First-principles data

Compound  Symmetry  Case  Method  Remark  Formation energy [eV]
HfTa2Ge6  C222  neutral Ta vacancy, 36-atom cell, from the pure elements  LAK  doubtful: it includes the strain energy of another functional's geometry  2.6
HfTi2  P-3m1  neutral Ti-on-Hf antisite, 24-atom cell, Ti-rich  PBEsol  -  0.1
NaTlO$_{2}$  R$\bar{3}$m, no. 166  neutral Cu interstitial defect (Cu$_\text{i}$), supercell size: 28 atoms, reference: pure elements  r²SCAN  -  2.3
HfTaSi$_{2}$  R$\bar{3}$m, no. 166  neutral Hf monovacancy (V$_\text{Hf}$), supercell size: 28 atoms, reference: pure elements  PBEsol  -  2.4
Sn$_{6}$Ge$_{3}$Si$_{5}$  P1, no. 1  neutral Sn monovacancy (V$_\text{Sn}$) (site 6 of 6), supercell size: 28 atoms, reference: pure elements  MACE-MPA-0 (machine-learned potential)  -  0.5
La$_{2}$Pt$_{3}$AuSi$_{4}$  C2, no. 5  neutral La monovacancy (V$_\text{La}$) (next to 2 Au, 8 Pt and 8 Si), supercell size: 30 atoms, reference: pure elements  MACE-MPA-0 (machine-learned potential)  -  4.7
CdZnS$_{2}$  P$\bar{4}$m2, no. 115  neutral antisite Zn on the Cd sublattice (Zn$_\text{Cd}$), supercell size: 32 atoms, reference: pure elements  PBE  -  -0.3
PtCuAl$_{4}$  P4/mmm, no. 123  neutral antisite Pt on the Cu sublattice (Pt$_\text{Cu}$), supercell size: 24 atoms, reference: pure elements  r2SCAN+rVV10  doubtful: it includes the strain energy of another functional's geometry  -2.3
Ta$_{2}$NbN$_{3}$  P$\bar{6}$, no. 174  neutral Ta monovacancy (V$_\text{Ta}$) (6-fold site), supercell size: 36 atoms, reference: pure elements  r²SCAN  doubtful: it includes the strain energy of another functional's geometry  4.4
WMoSe$_{3}$Te  P3m1, no. 156  neutral Li interstitial defect (Li$_\text{i}$), supercell size: 24 atoms, reference: pure elements  PBEsol  doubtful: it includes the strain energy of another functional's geometry  -0.1
BaSr3F8  Pm-3m  neutral F vacancy, 24-atom cell, from the pure elements  PBE  -  6.4
Hf$_{3}$TiO$_{8}$  C222, no. 21  neutral Hf monovacancy (V$_\text{Hf}$) (site 2 of 2), supercell size: 36 atoms, reference: pure elements  WC  doubtful: it includes the strain energy of another functional's geometry  16.8
GeC3Si6  Cm  neutral Si vacancy (site 6 of 6), 30-atom cell, from the pure elements  PBEsol  -  1.3
CdZn$_{5}$S$_{6}$  P3m1, no. 156  neutral Zn monovacancy (V$_\text{Zn}$) (site 3 of 5), supercell size: 48 atoms, reference: pure elements  PBEsol  -  4.1
In$_{3}$Ga$_{2}$P$_{3}$As$_{2}$  Cm, no. 8  neutral antisite As on the In sublattice (As$_\text{In}$) (next to 1 As and 3 P), supercell size: 30 atoms, reference: pure elements  revPBE+D3(BJ)  doubtful: it includes the strain energy of another functional's geometry  1.9
Ge2SSe3  -  neutral Se vacancy (site 1 of 3) in a sheet, 36-atom cell, from the pure elements  PBE+D3  doubtful: it includes the strain energy of another functional's geometry  0.1
NbVN$_{2}$  Pmm2, no. 25  neutral N self-interstitial (N$_\text{i}$), supercell size: 32 atoms, reference: pure elements  PBE  doubtful: it includes the strain energy of another functional's geometry  3.9
monoclinic ordered MoS0.5Se0.5Te  Cm  neutral Te vacancy defect (Vac_Te) (site 4 of 4), 24 atoms per supercell, pure elements as reference  rVV10  -  2.5
Re$_{3}$MoO$_{12}$  P4/mmm, no. 123  neutral antisite Mo on the Re sublattice (Mo$_\text{Re}$) (site 2 of 2), supercell size: 32 atoms, reference: pure elements  PBE  doubtful  -1.2
TaNb$_{2}$MoAl$_{12}$  Pmmm, no. 47  neutral Al monovacancy (V$_\text{Al}$) (site 6 of 6), supercell size: 32 atoms, reference: pure elements  PET-OMat-S (machine-learned potential)  -  1.9
YSc$_{5}$In$_{2}$N$_{8}$  R3m, no. 160  neutral Cu interstitial defect (Cu$_\text{i}$), supercell size: 48 atoms, reference: pure elements  PET-OMat-S+D3(BJ) (machine-learned potential)  -  4.2
SnSi$_{3}$  P$\bar{4}$m2, no. 115  neutral antisite Sn on the Si sublattice (Sn$_\text{Si}$) (next to 4 Si), 32-atom supercell, Sn-rich conditions  SevenNet-0 (machine-learned potential)  -  0.6
In4Se3S  P3m1  neutral S-on-Se antisite (site 3 of 3), 32-atom cell, from the pure elements  PBE+D4  doubtful: it includes the strain energy of another functional's geometry  -0.2
SiO2  P1  neutral O vacancy (site 2 of 8), 24-atom cell, O-rich  PBE  -  5.5
GaAl$_{2}$PAs$_{2}$  Pm, no. 6  neutral P self-interstitial (P$_\text{i}$), supercell size: 24 atoms, reference: pure elements  r2SCAN+D3(BJ)  doubtful: it includes the strain energy of another functional's geometry  3.2
MgZn$_{4}$S$_{4}$Se  Cm, no. 8  neutral S monovacancy (V$_\text{S}$) (site 4 of 4), supercell size: 30 atoms, reference: pure elements  PBEsol  -  3.8
2H graphite (C)  -  neutral H interstitial defect (H$_\text{i}$), supercell size: 36 atoms, reference: pure elements  rVV10  -  1.5
PbGeO3  C2/m  neutral Ne interstitial, 30-atom cell, from the pure elements  r²SCAN  doubtful: it includes the strain energy of another functional's geometry  1.4
TiSnTaS$_{6}$  P3m1, no. 156  neutral Ti monovacancy (V$_\text{Ti}$), supercell size: 36 atoms, reference: pure elements  PBEsol  doubtful: it includes the strain energy of another functional's geometry  7.4
SnGeCSi$_{5}$  P1, no. 1  neutral antisite Ge on the C sublattice (Ge$_\text{C}$), supercell size: 32 atoms, reference: pure elements  r²SCAN  -  -1.5
Ca$_{2}$Ge  I4/mmm, no. 139  neutral Ge self-interstitial (Ge$_\text{i}$), (001) biaxial strain ε = +1.5%, 24-atom cell, Ca-rich limit  r²SCAN  doubtful: it includes the strain energy of another functional's geometry  2.7
demicheleite-(I) (BiSI)  -  neutral antisite I on the Bi sublattice (I$_\text{Bi}$), supercell size: 24 atoms, reference: pure elements  MACE-MPA-0+D3(BJ) (machine-learned potential)  -  2.4